triclinic Hf$_2$LaN$_{10}$Ta$_2$Y$_3$ [P1] by TASK → calculated smallest vertical gap minus fundamental gap at the TASK level 0.27 eV
triclinic Al$_2$CaMgN$_6$Si$_2$ [P1] by TASK → calculated smallest vertical gap minus fundamental gap at the TASK level 0.15 eV